clean (2×2)-reconstructed InN(0001) with indium adatoms, neutral B atom on In's site, periodic surface cell, 1.30 nm² by r2SCAN+rVV10 (remark: includes a rearrangement of the surface) => Bader charge of the B atom (in an adatom's place) 0.73 e, Bader charge of the B atom (in the top atomic layer (a site that bears an adatom)) 2.21 e
aluminum antimonide (AlSb), B_i by r2SCAN+rVV10 => Q_Bader(B), q = -2 -2.23 e
Ge4SeS3 (space group P-1), B on Se's site, an ordered alloy by r2SCAN+rVV10 (remark: this charge state isn't settled) => Q_Bader(B), q = +1 0.72 e, Q_Bader(B), q = -1 -0.58 e, Q_Bader(B), q = -3 -0.75 e